{"formula": "ZnCdS2", "sg": "P-4m2, tetragonal", "case": "P222 order", "xc": "MACE-MPA-0 (machine-learned potential)", "mean atomic volume [Å³/atom]": 23}
{"formula": "CuCo3", "sg": "I4/mmm, tetragonal", "xc": "DFT (PBEsol)", "mean atomic volume [Å³/atom]": 11}
{"formula": "SnSi2", "sg": "I-4m2, tetragonal", "case": "-1.5% biaxial strain in the (001) plane", "xc": "DFT (LDA)", "mean atomic volume [Å³/atom]": 23}
{"formula": "Cd3ZnO4", "sg": "I4mm, tetragonal", "xc": "rVV10", "mean atomic volume [Å³/atom]": 14}